{"formula": "Mg₃ZrTi₂Pd₆", "sg": "Immm", "xc": "r2SCAN+SOC", "remark": "doubtful: it includes the strain energy of another functional's geometry", "energy of formation [eV per atom]": -0.64}
{"formula": "Ba₂V₃O₉", "sg": "P2₁", "case": "(001)-plane biaxial strain: +1%", "xc": "r2SCAN meta-GGA", "longest distance from Ba to its first shell of neighbours [Å]": 3.199, "strain normal to the (001) plane [%]": -0.498}
{"formula": "Au2In2BiSb", "sg": "P-4m2", "case": "+3% biaxial strain in the (001) plane", "xc": "r2SCAN meta-GGA", "remark": "doubtful", "energy relative to the unstrained cell [meV/atom]": 13.26}
{"formula": "ReSeS", "sg": "P2/m", "xc": "rVV10", "bulk modulus [GPa]": 55}
{"formula": "Li₂AlBSe₄", "sg": "I-4", "xc": "DFT-LDA", "energy of formation [eV per atom]": -0.81}
{"formula": "LiAlTe₂", "sg": "P-3m1", "xc": "DFT (PBEsol)", "elastic constant C13 [GPa]": 18.53, "elastic constant C33 [GPa]": 57.67, "elastic constant C44 [GPa]": 18.13, "Poisson's ratio (Hill average)": 0.261, "longitudinal speed of sound in a polycrystal [km/s]": 3.753, "transverse speed of sound in a polycrystal [km/s]": 2.136}
{"formula": "Ti₃Pt₂CoAl₃", "sg": "P-62m", "xc": "DFT (PBEsol)", "bulk modulus [GPa]": 168}
{"formula": "L12 TiIr₃", "sg": "Pm-3m", "case": "(001)-plane biaxial strain: -1%", "xc": "DFT-LDA", "density of states within about 0.2 eV of the Fermi level [states/eV per atom]": 0.627, "mean Fermi velocity [10⁵ m/s]": 5.230, "energy relative to the unstrained cell [meV/atom]": 4.239, "mean in-plane stress, positive in tension [GPa]": -5.031}
{"formula": "BaAlBSnO₆", "sg": "R3", "xc": "MACE-MPA-0 (machine-learned potential)", "remark": "doubtful: the cell and its end members may not have kept one structure", "energy of mixing from BaB2SnO6 and BaAl2SnO6 in the R-3 structure [meV/atom]": 145.1}
{"formula": "YRuP", "sg": "P-62m", "xc": "DFT (PBEsol)", "bulk modulus [GPa]": 164}
{"formula": "In₄NPAs₂", "sg": "R3m", "case": "uniaxially strained by +2% along [1-100]", "xc": "HSE06 hybrid DFT", "density of states within about 0.2 eV of the Fermi level [states/eV per atom]": 0.048, "energy relative to the unstrained cell [meV/atom]": 1.967, "uniaxial stress, positive in tension [GPa]": 1.317}
{"formula": "K₂CdPbO₄", "sg": "I-42m", "xc": "TASK", "mean electron mass [electron masses]": 0.65}